First-principles data

compound; space group; system; functional; result
Pt6Cu5LiO12; P2/m, #10; -; r2SCAN; bulk modulus B 161 GPa
ordered Ta1.5Nb0.5Ni; Fmm2, #42; (100) surface, no spin; r2SCAN; workfunction 4.3 eV
Al2S3; P321, #150; -; vdW-DF3-opt2; "barrier height for layer gliding 0.24 meV Å⁻²; interlayer sliding barrier (at the harder gap if there are two) 0.25 meV Å⁻²"
Cu5Te4; R-3m; -; r2SCAN+rVV10; "crystallographic density Dx 7.15 g/cm^3; formation energy with respect to competing phases 59 meV per atom; cohesion energy 3.43 eV per atom; DOS at the Fermi level 0.54 per eV per atom"